Crystal  Symmetry  Case  Theory  Remark  net spin moment [μ_B/atom]
tetragonal Co₈Sn  I4/mmm, #139  (101) surface, 9.7 Å film  DFT-PBEsol  -  1.40
NbFeSe2  P21/c  -  DFT-r2SCAN  -  0.50
ferrous pseudobrookite (iron dititanate)  -  (001) surface, 10.0 Å film  DFT-PBEsol  -  0.50
tetragonal PrCoGe  P4/nmm, #129  -  BEEF-vdW  doubtful  0.63
monoclinic FeNiB₂  P2₁/m, #11  (010) surface, 4.5 Å film  DFT-PBEsol  -  0.18
LaCr2P2  I4/mmm  (101) surface, 3.6 Å film  DFT-PBEsol  -  0.08
orthorhombic CoPt₅  Cmmm, #65  (010) surface, 11.6 Å film  DFT-PBEsol  -  0.54
tetragonal SrCuCrAs₂  I4̄m2, #119  (100) surface, 4.0 Å film  DFT-PBEsol  -  0.60